DFT results

| compound | symmetry | theory | calculated E$_{gap}$ [eV] |
|---|---|---|---|
| Ba$_{2}$BrFN$_{6}$ | Pm | GGA-PBEsol | 3.89 |